DFT results

When the aluminum-aluminum pair (Al<sub>In</sub>–Al<sub>In</sub>) in bixbyite indium oxide (Ia-3) (charge +1, spin 1/2, on the In site with 6 O at a mean 2.18 Å and the In site with 6 O at a mean 2.19 Å, about C1 symmetry, nucleus: In with 6 O at 2.17 to 2.22 Å, 3.88 Å from the atom with the most spin) is calculated with HSE06 (remark: the isotropic part lacks core polarization), the isotropic ¹¹⁵In hyperfine coupling a is -49.1 MHz and the axial ¹¹⁵In hyperfine coupling b (A∥ = a + 2b) is 1.93 MHz. We ran PBEsol on HSE06 geometries on the oxygen-vacancy pair (O<sub>P</sub>–Va<sub>In</sub>) in cubic indium phosphide (F-43m) (charge -1, spin 1/2, about Cs symmetry, nucleus: In with 4 P at 2.53 to 2.60 Å, 6.36 Å from the atom with the most spin, mean of 2 alike) (remark: the isotropic part lacks core polarization) and found that its isotropic ¹¹⁵In hyperfine coupling a is 36.3 MHz and its axial ¹¹⁵In hyperfine coupling b (A∥ = a + 2b) is 5.83 MHz.